Simulation summary

hexagonal Ti5CuSb3 in P63/mcm, No. 193 by r²SCAN → root mean square Fermi velocity 2.92 10⁵ m/s, plasma frequency along the a axis 2.14 eV, plasma frequency along the b axis 2.14 eV, plasma frequency for light polarized along c 3.19 eV
hexagonal NbReSi in P-62m, No. 189 by r²SCAN → root mean square Fermi velocity 2.52 10⁵ m/s, plasma frequency along the a axis 2.13 eV, plasma frequency along the b axis 2.13 eV, plasma frequency for light polarized along c 3.79 eV
tetragonal CrPd4 in I4/m, No. 87 by r²SCAN → root mean square Fermi velocity 3.07 10⁵ m/s, plasma frequency along the a axis 3.93 eV, plasma frequency along the b axis 3.93 eV, plasma frequency for light polarized along c 4.18 eV
cubic Nb2MoRu in Fm-3m, No. 225 by r²SCAN → root mean square Fermi velocity 5.91 10⁵ m/s, plasma frequency along the a axis 4.64 eV, plasma frequency along the b axis 4.64 eV, plasma frequency for light polarized along c 4.64 eV
tetragonal Pt5GaP in P4/mmm, No. 123 by r²SCAN → root mean square Fermi velocity 6.01 10⁵ m/s, plasma frequency along the a axis 2.79 eV, plasma frequency along the b axis 2.79 eV, plasma frequency for light polarized along c 3.26 eV
orthorhombic Mg2Ir2Ge in Immm, No. 71 by r²SCAN → root mean square Fermi velocity 7.29 10⁵ m/s, plasma frequency along the a axis 6.84 eV, plasma frequency along the b axis 5.23 eV, plasma frequency for light polarized along c 4.19 eV
orthorhombic Ba4AlSi3 in Pmm2, No. 25 by r²SCAN → root mean square Fermi velocity 3.44 10⁵ m/s, plasma frequency along the a axis 2.41 eV, plasma frequency along the b axis 1.58 eV, plasma frequency for light polarized along c 0.51 eV
Ta3Te2 in I4/mmm by r²SCAN → root mean square Fermi velocity 5.86 10⁵ m/s, plasma frequency along the a axis 5.03 eV, plasma frequency along the b axis 5.03 eV, plasma frequency for light polarized along c 1.47 eV
orthorhombic Pd4Si in Cmmm, No. 65 by r²SCAN → root mean square Fermi velocity 6.85 10⁵ m/s, plasma frequency along the a axis 6.08 eV, plasma frequency along the b axis 5.34 eV, plasma frequency for light polarized along c 4.62 eV
monoclinic Mg6Cd3Tl in P21/m, No. 11 by r²SCAN → root mean square Fermi velocity 8.44 10⁵ m/s, plasma frequency along the a axis 5.03 eV, plasma frequency along the b axis 5.29 eV, plasma frequency for light polarized along c 5.26 eV
RuGe2 in C2/m by r²SCAN → root mean square Fermi velocity 2.30 10⁵ m/s, plasma frequency along the a axis 1.32 eV, plasma frequency along the b axis 0.94 eV, plasma frequency for light polarized along c 1.55 eV
monoclinic Ba4Pb3BiO12 in P2/m, No. 10 by r²SCAN → root mean square Fermi velocity 8.60 10⁵ m/s
orthorhombic Sc3CoC4 in Immm, No. 71 by r²SCAN → root mean square Fermi velocity 2.87 10⁵ m/s, plasma frequency along the a axis 2.62 eV, plasma frequency along the b axis 2.64 eV, plasma frequency for light polarized along c 1.29 eV
rhombohedral Li5ZnTl in R3m, No. 160 by r²SCAN → root mean square Fermi velocity 8.11 10⁵ m/s, plasma frequency along the a axis 5.92 eV, plasma frequency along the b axis 5.92 eV, plasma frequency for light polarized along c 6.24 eV
Hf2Se in P63/mmc by r²SCAN → root mean square Fermi velocity 3.31 10⁵ m/s, plasma frequency along the a axis 2.50 eV, plasma frequency along the b axis 2.50 eV, plasma frequency for light polarized along c 1.62 eV
rhombohedral CaHf3N4 in R-3m, No. 166 by r²SCAN → root mean square Fermi velocity 7.42 10⁵ m/s, plasma frequency along the a axis 5.36 eV, plasma frequency along the b axis 5.36 eV, plasma frequency for light polarized along c 3.95 eV